{"compound": "a-Al₂O₃ (7.2 OH/nm²)", "system": "Cl atom (bonded to Al of the surface) of reacted SiHCl3 (split into Cl2H2OSi (with OH from the slab, with no bond to the surface) and Cl (on Al)), at a coverage of 0.90/nm²", "method": "r²SCAN on r²SCAN+rVV10 geometries", "remark": "one small patch, and a learned potential made the glass; the surface is metastable, as it has a lower form; other products may be lower", "Bader charge of Cl (ground state) [e]": -0.83, "Bader charge of Cl (with the core hole, counting its charge) [e]": 0.01, "adsorbate's gain of Bader electrons with the core hole (which overstates the charge transfer)": 0.13}
{"compound": "bare Ru(0001) surface", "system": "Cl atom (bonded to 3 Ru of the surface; one of 3 alike) of the adsorbed product of the step TiCl2* → TiCl* + Cl* (earlier: TiCl4 dissociates at its bond to Cl, then the fragment gives Cl to the face), at a coverage of 0.99/nm²", "method": "r²SCAN on r²SCAN+rVV10 geometries", "remark": "the product may have lower forms", "Bader charge of Cl (ground state) [e]": -0.46, "Bader charge of Cl (with the core hole, counting its charge) [e]": -0.02, "adsorbate's gain of Bader electrons with the core hole (which overstates the charge transfer)": 0.62, "range of the initial-state Cl 2p3/2 shifts over the like atoms (highest less lowest) [eV]": 0.22}
{"compound": "HfO₂(1̄11) (monoclinic, clean surface)", "system": "Cl atom (bonded to Hf of the surface) of reacted HCl (split into Cl (on Hf) and H (on O)), at a coverage of 0.76/nm²", "method": "r²SCAN on r²SCAN+rVV10 geometries", "remark": "other products may be lower", "Bader charge of Cl (ground state) [e]": -0.73, "Bader charge of Cl (with the core hole, counting its charge) [e]": 0.03, "adsorbate's gain of Bader electrons with the core hole (which overstates the charge transfer)": 0.25}
{"compound": "low-cristobalite SiO₂ (101) facet terminated by single silanols at 4.9/nm²", "system": "Cl atom (in Cl3GeH2HfO3; bonded to Hf; accepting an H bond from O; one of 3 alike) of the adsorbed product of the step Ge-O-H* + HfCl4 → Ge-O-HfCl3* + HCl (earlier: GeCl4 binds at O-H and loses Cl as HCl, then H2O replaces the grafted group's Cl with OH, releasing HCl (three times)), at a coverage of 0.61/nm²", "method": "r²SCAN on r²SCAN+rVV10 geometries", "remark": "the product may have lower forms", "Bader charge of Cl (ground state) [e]": -0.66, "Bader charge of Cl (with the core hole, counting its charge) [e]": 0.07, "adsorbate's gain of Bader electrons with the core hole (which overstates the charge transfer)": 0.11, "range of the initial-state Cl 2p3/2 shifts over the like atoms (highest less lowest) [eV]": 0.12}
{"compound": "bare Mo(110)", "system": "Cl atom (in ClMoO2; bonded to Mo) of reacted MoO2Cl2 (split into ClMo (on Mo), 2 × O (on Mo) and Cl (on Mo)), coverage 0.89 per nm²", "method": "r²SCAN on r²SCAN+rVV10 geometries", "remark": "other products may be lower", "Bader charge of Cl (ground state) [e]": -0.56}
{"compound": "bare W(110) surface", "system": "Cl atom (bonded to Si, and to W of the surface; one of 3 alike) of intact adsorbed SiHCl3, at a coverage of 0.88/nm²", "method": "r²SCAN on r²SCAN+rVV10 geometries", "remark": "at best metastable, as a reacted form is lower", "Bader charge of Cl (ground state) [e]": -0.77, "Bader charge of Cl (with the core hole, counting its charge) [e]": -0.17, "adsorbate's gain of Bader electrons with the core hole (which overstates the charge transfer)": 0.53, "range of the initial-state Cl 2p3/2 shifts over the like atoms (highest less lowest) [eV]": 0.07}
{"compound": "a-InGaZnO₄ (6.9 OH/nm²)", "system": "Cl atom (in Cl2Ga; bonded to Ga; one of 2 alike) of reacted GaCl3 (split into Cl2Ga (on O) and Cl (on Zn)), at a coverage of 0.86/nm²", "method": "r²SCAN on r²SCAN+rVV10 geometries", "remark": "one small patch, and a learned potential made the glass; the surface is metastable, as it has a lower form; other products may be lower", "Bader charge of Cl (ground state) [e]": -0.57, "Bader charge of Cl (with the core hole, counting its charge) [e]": 0.15, "adsorbate's gain of Bader electrons with the core hole (which overstates the charge transfer)": 0.20, "range of the initial-state Cl 2p3/2 shifts over the like atoms (highest less lowest) [eV]": 0.23}
{"compound": "cubic CoAl (cobalt aluminide)", "space_group": "#221", "system": "Cl interstitial, Cl at its preferred site, with 4 Co and 2 Al in its coordination shell", "method": "r²SCAN", "remark": "run without spin, though r2SCAN would give the crystal moments", "Bader charge of Cl [e]": -1.23, "Bader volume of Cl [Å³]": 14.0}
{"compound": "adsorbate-free Si(100) with buckled Si-Si dimers in a p(2×2) arrangement", "system": "Cl atom (in C2H6ClSi; bonded to Si) of reacted SiMe2Cl2 (split into C2H6ClSi (on Si) and Cl (on Si)), at a coverage of 0.85/nm²", "method": "r²SCAN on r²SCAN+rVV10 geometries", "remark": "other products may be lower", "Bader charge of Cl (ground state) [e]": -0.78, "Bader charge of Cl (with the core hole, counting its charge) [e]": -0.02, "adsorbate's gain of Bader electrons with the core hole (which overstates the charge transfer)": 0.44}
{"compound": "CoSi₂(111) (bare, Si-Co-Si termination)", "system": "Cl atom (bonded to Zr, and to Si of the surface; one of 2 alike) of intact adsorbed ZrCl4, at a coverage of 0.91/nm²", "method": "r²SCAN on r²SCAN+rVV10 geometries", "remark": "at best metastable, as a reacted form is lower", "Bader charge of Cl (ground state) [e]": -0.68, "Bader charge of Cl (with the core hole, counting its charge) [e]": -0.07, "adsorbate's gain of Bader electrons with the core hole (which overstates the charge transfer)": 0.50}
{"compound": "pristine (0001) facet of hexagonal-phase La₂O₃", "system": "Cl atom (in Cl3Hf; bonded to Hf, and to 2 La of the surface) of the adsorbed product of the step HfCl4 → HfCl3* + Cl*, at a coverage of 0.83/nm²", "method": "r²SCAN on r²SCAN+rVV10 geometries", "remark": "the product may have lower forms; a little less sure, as it converged slowly", "Bader charge of Cl (with the core hole, counting its charge) [e]": 0.00, "adsorbate's gain of Bader electrons with the core hole (which overstates the charge transfer)": 0.17}
{"compound": "clean (010) face of orthorhombic NiSi (Pnma, shortest axis b)", "system": "Cl atom (bonded to Si of the surface; one of 2 alike) of reacted SOCl2 (split into OS (on Ni and Si) and 2 × Cl (on Si)), at a coverage of 0.89/nm²", "method": "r²SCAN on r²SCAN+rVV10 geometries", "remark": "the thin slab distorts; the surface is metastable, as it has a lower form; other products may be lower", "Bader charge of Cl (ground state) [e]": -0.73, "Bader charge of Cl (with the core hole, counting its charge) [e]": -0.07, "adsorbate's gain of Bader electrons with the core hole (which overstates the charge transfer)": 0.44, "range of the initial-state Cl 2p3/2 shifts over the like atoms (highest less lowest) [eV]": 0.09}
{"compound": "bare Cu(111) surface", "system": "Cl atom (bonded to Hf) of intact adsorbed HfCp2Cl2, at a coverage of 1.14/nm²", "method": "r²SCAN on r²SCAN+rVV10 geometries", "Bader charge of Cl (ground state) [e]": -0.65}
{"compound": "bare InP(110)", "system": "Cl atom (in Cl3Hf; bonded to Hf; Cl-Hf 2.28 Å) of the adsorbed product of the step HfCl4 → HfCl3* + Cl*, coverage 0.68 per nm²", "method": "r²SCAN on r²SCAN+rVV10 geometries", "remark": "the product may have lower forms", "Bader charge of Cl (ground state) [e]": -0.55, "Bader charge of Cl (with the core hole, counting its charge) [e]": 0.12, "adsorbate's gain of Bader electrons with the core hole (which overstates the charge transfer)": 0.35}
{"compound": "hydroxylated w-ZnO(0001) with a bridging OH coverage of 5.6 nm⁻²", "system": "Cl atom (in AlCl2; bonded to Al, and to Zn of the surface) of the adsorbed product of the step O-H* + AlCl3 → O-AlCl2* + HCl, at a coverage of 0.92/nm²", "method": "r²SCAN on r²SCAN+rVV10 geometries", "remark": "the slab has an unscreened polarization field; the product may have lower forms", "Bader charge of Cl (ground state) [e]": -0.78, "Bader charge of Cl (with the core hole, counting its charge) [e]": -0.03, "adsorbate's gain of Bader electrons with the core hole (which overstates the charge transfer)": 0.20}
{"compound": "one additional Cl atom incorporated in an amorphous WN matrix", "system": "in one cell, at the highest saddle of the easiest endless path, with nearby atoms W 2.18, N 2.28, W 2.41, W 2.68 Å away", "method": "r²SCAN", "remark": "a learned potential made the glass", "Bader charge of Cl [e]": -0.61, "rough partial volume of Cl [Å³]": 21.8, "largest displacement of a host atom (one of N) [Å]": 1.60}
{"compound": "(111)-oriented bixbyite In₂O₃ with a bare surface", "system": "Cl atom (in Cl3Hf; bonded to Hf; Cl-Hf 2.37 Å) of the adsorbed product of the step HfCl4 → HfCl3* + Cl*, at a coverage of 0.56/nm²", "method": "r²SCAN on r²SCAN+rVV10 geometries", "remark": "the product may have lower forms", "Bader charge of Cl (ground state) [e]": -0.65, "Bader charge of Cl (with the core hole, counting its charge) [e]": 0.08, "adsorbate's gain of Bader electrons with the core hole (which overstates the charge transfer)": 0.22}
{"compound": "bare (111) face of Cu₂O", "system": "Cl atom (in Cl3Hf; bonded to Hf) of the adsorbed product of the step HfCl4 → HfCl3* + Cl*, at a coverage of 0.81/nm²", "method": "r²SCAN on r²SCAN+rVV10 geometries", "remark": "another termination may be more stable; the surface is metastable, as it has a lower form; the product may have lower forms", "Bader charge of Cl (ground state) [e]": -0.63}
{"compound": "bare (100) face of TiN", "system": "Cl atom (bonded to Si) of intact adsorbed Si2Cl6, at a coverage of 0.86/nm²", "method": "r²SCAN on r²SCAN+rVV10 geometries", "remark": "partly dissociated, with a bond stretched by over 18%", "Bader charge of Cl (ground state) [e]": -0.73}
{"compound": "gaseous tetrachlorooxomolybdenum (MoOCl4)", "system": "Cl atom (bonded to Mo; one of 4 alike), molecule in vacuo", "method": "r²SCAN on r²SCAN+rVV10 geometries", "Bader charge of Cl (ground state) [e]": -0.42, "Bader charge of Cl (with the core hole, counting its charge) [e]": 0.13}
{"compound": "bare (110) face of RuAl", "system": "Cl atom (in Cl3Hf; bonded to Hf, and to Ru of the surface) of reacted HfCl4 (split into Cl3Hf (on Al and Ru) and Cl (on Al and Ru)), at a coverage of 1.00/nm²", "method": "r²SCAN on r²SCAN+rVV10 geometries", "remark": "other products may be lower", "Bader charge of Cl (ground state) [e]": -0.59, "Bader charge of Cl (with the core hole, counting its charge) [e]": -0.04, "adsorbate's gain of Bader electrons with the core hole (which overstates the charge transfer)": 0.62}
{"compound": "hydroxylated m-ZrO₂(1̄11) slab with 4.5 bridge-bonded OH per nm² of surface", "system": "Cl atom (bonded to Si, and to Zr of the surface) of intact adsorbed SiMe3Cl, at a coverage of 0.75/nm²", "method": "r²SCAN on r²SCAN+rVV10 geometries", "remark": "at best metastable, as a reacted form is lower", "Bader charge of Cl (ground state) [e]": -0.78, "Bader charge of Cl (with the core hole, counting its charge) [e]": -0.02, "adsorbate's gain of Bader electrons with the core hole (which overstates the charge transfer)": 0.09}
{"compound": "bare Pd(111) surface", "system": "Cl atom (in ClMoO2; bonded to Mo, and to Pd of the surface) of the adsorbed product of the step MoO2Cl2 → MoO2Cl* + Cl*, at a coverage of 0.95/nm²", "method": "r²SCAN on r²SCAN+rVV10 geometries", "remark": "the product may have lower forms", "Bader charge of Cl (ground state) [e]": -0.48, "Bader charge of Cl (with the core hole, counting its charge) [e]": 0.02, "adsorbate's gain of Bader electrons with the core hole (which overstates the charge transfer)": 0.65}
{"compound": "cubic AuAl₂ (purple plague)", "space_group": "#225", "system": "Cl interstitial, competing low-energy geometry with off-lattice host Al, Cl coordination: 2 Al + 2 Au, d(Cl–nearest ideal Al site) = 1.67 Å", "method": "r²SCAN", "Bader charge of Cl [e]": -0.92, "Bader volume of Cl [Å³]": 20.1}